First-principles data

formula & space group & functional & remark & energy of mixing from HfRh2Zn and HfRh2Ga in the Fm-3m structure [meV/atom] \\
\hline
Hf3Rh6ZnGa2 & Immm & PET-MAD-S 1.6 (machine-learned potential) & doubtful: the cell and its end members may not have kept one structure & -1.426 \\